DFT results

Formula, Space group, Case, Method, Remark, Result
L12 Co3V, -, -, rev-vdW-DF2, -, density of states within about 0.4 eV of the Fermi energy 1.013 states/eV per atom
Pt3Cu4, I4/mmm, "(100) surface, 6.8 Å film", PBEsol, -, density of states within about 0.2 eV of the Fermi energy 0.670 states/eV per atom
Al4CoRh3, P4/mmm, -, SCAN, -, 589 nm reflectivity 48.37 %; index of refraction n for 589 nm light 2.806; optical constant k at λ = 589 nm 2.693; index of refraction n for 193 nm light 2.557; optical constant k at λ = 193 nm 1.540
(11-20)-oriented Sn3Cu2Au surface, R-3, 3.6 Å film, HSEsol, doubtful: it includes the strain energy of another functional's geometry, surface energy per unit area 0.7 J m⁻²